Task: estimate the r2SCAN+SOC result for electron carriers in NaBeB₃O₆ (Pna2₁, orthorhombic).
Answer: Seebeck coefficient at 300 K (doping 1e+18 per cm³) -429 μV/K, Seebeck coefficient at 300 K (doping 1e+19 per cm³) -236 μV/K and Seebeck coefficient at 300 K (doping 1e+20 per cm³) -82 μV/K

Task: estimate the r²SCAN result for AgCuPtO₄ (C2/m, monoclinic) (at 600 K).
Answer: lattice thermal conductivity 2.9 W/(m K), isotopically pure lattice thermal conductivity 3.0 W/(m K), lattice thermal conductivity in 100 nm grains 2.5 W/(m K), lattice thermal diffusivity 0.92 mm²/s, isochoric heat capacity 3.22 MJ/(m³ K) and heat capacity weighted anharmonic linewidth percent of frequency 3.8

Task: estimate the r²SCAN result for lithium hexafluorosilicate (P321, trigonal).
Answer: vibrational free energy (50 K) 71 meV/atom, vibrational free energy (100 K) 70 meV/atom, vibrational free energy (200 K) 62 meV/atom, vibrational free energy (298 K) 47 meV/atom, vibrational free energy (600 K) -33 meV/atom and vibrational free energy (1000 K) -193 meV/atom

Q: What does r²SCAN give for tetragonal copper cadmium germanium selenide?
A: The mean phonon frequency (Cu) is 116 cm-1, the mean phonon frequency (Cd) is 96 cm-1, the mean phonon frequency (Ge) is 190 cm-1 and the mean phonon frequency (Se) is 155 cm-1.

Task: estimate the PBEsol+SOC result for ScIr₂In (P4/mmm, tetragonal).
Answer: resistivity at 300 K 13.0 μΩ cm

Task: estimate the r²SCAN result for Cs₄IrO₄ (C2/m, monoclinic).
Answer: rms displacement along one axis at 298 K (Cs) 0.140 Å, rms displacement along one axis at 298 K (Ir) 0.104 Å and rms displacement along one axis at 298 K (O) 0.145 Å

Task: estimate the r²SCAN result for Ba₂Cu(AsO₄)₂ (C2/m, monoclinic) (at 300 K).
Answer: cubic forces at classical thermal displacements percent of harmonic 17, four phonon percent of heat carrying phonons scattering 16 and tunnelling percent of conductivity 9

Q: What does r²SCAN give for La₂ThS₅ (Pnma, orthorhombic)?
A: The mean longitudinal polar phonon is 35 meV.

Task: estimate the r2SCAN+U and HSE06 result for BiNiB3O7 (Aem2).
Answer: largest shear thickness coupling k2 5.2 %, largest clamped film e31f 0.87 C/m² and largest harvesting figure 7.2 GPa

Q: What does r²SCAN give for hexagonal gallium(III) sulfide (at 300 K)?
A: The lattice thermal conductivity (a) is 6.3 W/(m K), the lattice thermal conductivity (b) is 6.3 W/(m K) and the lattice thermal conductivity (c) is 6.5 W/(m K).

Q: What does r²SCAN give for CdBeSe₂ (Cm, monoclinic)?
A: The largest shear thickness coupling k2 is 0.5 %, the largest clamped film e31f is 0.16 C/m² and the largest harvesting figure is 0.31 GPa.

Task: estimate the r2SCAN+U result for Pb₈MnSi₆O₂₁ (R3̄c, rhombohedral) (at 300 K).
Answer: lattice thermal conductivity (a) 0.60 W/(m K), lattice thermal conductivity (b) 0.60 W/(m K) and lattice thermal conductivity (c) 0.96 W/(m K)

Q: What does r2SCAN+U give for ZnNiO₂ (R3̄m, rhombohedral) (at 300 K)?
A: The median free path (heat carriers) is 34 nm, the median speed (heat carriers) is 3.4 km/s and the median lifetime (heat carriers) is 8.3 ps.

Q: What does HSE06+SOC give for electron carriers in Y₂VO₄(AsO₄) (I4̄m2, tetragonal)?
A: The Seebeck coefficient at 900 K (doping 1e+18 per cm³) is -733 μV/K, the Seebeck coefficient at 900 K (doping 1e+19 per cm³) is -534 μV/K, the Seebeck coefficient at 900 K (doping 1e+20 per cm³) is -338 μV/K and the Seebeck coefficient at 900 K (doping 1e+21 per cm³) is -153 μV/K.

Task: estimate the r2SCAN+rVV10 and r2SCAN result for Ba₄BiPO (I4mm, tetragonal).
Answer: strongest infrared line 242 cm-1, strongest infrared line's intensity 1106 km/mol, total infrared intensity 3926 km/mol and highest polar longitudinal frequency 317 cm-1

Q: What does r2SCAN+rVV10 give for defect chalcopyrite zinc indium selenide (at 600 K)?
A: The median free path (heat carriers) is 32 nm, the median speed (heat carriers) is 1.8 km/s and the median lifetime (heat carriers) is 17 ps.

Task: estimate the r2SCAN+rVV10 result for K₈TiAs₄ (Fd3̄m, cubic) (at 300 K).
Answer: frequency below which heat is carried (50%) 31 cm-1 and frequency below which heat is carried (90%) 97 cm-1

Task: estimate the r2SCAN and r2SCAN+rVV10 result for BaCaAuSb (F4̄3m, cubic).
Answer: static dielectric constant 32.8

Q: What does r2SCAN+SOC give for Ca₃SnH₂ (Cmcm, orthorhombic) (remark: The undoped crystal's own electrons and holes change the coefficient by 10 μV/K or more up to 10¹⁹ per cm³ at 600 K and up to 10²⁰ at 900 K, and the second set's often at heavier doping and lower temperature too. Those values, of which some even have their sign reversed, hang on the gap, and on giving electrons and holes the same relaxation time. r2SCAN usually makes a gap too narrow. HSE06 gives these bands a gap of 0.51 eV)?
A: The undoped Seebeck coefficient (a, 300 K) is 465 μV/K, the undoped Seebeck coefficient (a, 600 K) is 200 μV/K, the undoped Seebeck coefficient (a, 900 K) is 64 μV/K, the undoped Seebeck coefficient (b, 300 K) is -339 μV/K, the undoped Seebeck coefficient (b, 600 K) is -205 μV/K and the undoped Seebeck coefficient (b, 900 K) is -152 μV/K.

Q: What does r²SCAN give for Tl₂CuAsO₄ (P2₁, monoclinic)?
A: The electronic permittivity is 4.77, the ionic permittivity is 10.1, the refractive index is 2.18, the birefringence is 0.067, the reflectance below the gap is 0.138 and the electronic polarisability is 18.8 Å³ per formula unit.

Q: What does r²SCAN give for Y3WB7 (Cmcm) (remark: has imaginary modes; may be too low, without LO-TO splitting)?
A: The highest phonon frequency is 766 cm-1.

Task: estimate the r2SCAN+U result for Ca₂MnRhO₆ (P2₁/m, monoclinic) (at 300 K).
Answer: lattice thermal conductivity (a) 6.5 W/(m K), lattice thermal conductivity (b) 7.5 W/(m K) and lattice thermal conductivity (c) 7.0 W/(m K)

Q: What does r2SCAN+SOC give for BaMg4Ge3 (P4/mmm) (remark: The undoped crystal's own electrons and holes change the coefficient by 10 μV/K or more up to 10²⁰ per cm³ at 300 K, up to 10²¹ at 600 K and up to 10²¹ at 900 K, and the second set's often at heavier doping and lower temperature too. Those values hang on the overlap, and on giving electrons and holes the same relaxation time. r2SCAN can close a real gap. HSE06 gives these bands no gap)?
A: The undoped carriers of each sign (300 K) is 1.2e+20 per cm³, the undoped carriers of each sign (600 K) is 1.6e+20 per cm³ and the undoped carriers of each sign (900 K) is 2.2e+20 per cm³.

Task: estimate the r2SCAN+rVV10 result for BaMg2Sb2 (I4/mmm) (at 600 K).
Answer: median speed (heat carriers along the worst direction) 1.5 km/s and median lifetime (heat carriers along the worst direction) 4.6 ps